DFT results

crystal & symmetry & method & energy of formation [eV per atom] & measured \\
\hline
InPd$_2$Na$_2$ & Immm & r2SCAN+rVV10 & -0.24 & - \\
GeO$_2$ & P$\bar{3}$m1 & r2SCAN+rVV10 & -1.71 & GeO2 (phase not stated): formation enthalpy -580 kJ/mol (298 K) \\
ZnCuBa$_3$Li$_3$Ge$_2$SiS$_{12}$ & P1 & DFT (r2SCAN) & -1.32 & - \\
NiCu2In5Sn & P3m1 & DFT (r2SCAN) & -0.11 & - \\
GdNaI$_4$ & P2/c & DFT (r2SCAN) & -1.57 & - \\
Al3VO6 & P-1 & r2SCAN+U & -3.15 & - \\
Ca2Al2O5 & Pbam & DFT (r2SCAN) & -3.24 & Ca2Al2O5 (phase not stated): formation enthalpy -707 kcal/mol (298 K) \\
InBi$_8$Ag$_7$Cs$_{16}$Br$_{48}$ & R3 & HSEsol & -1.23 & - \\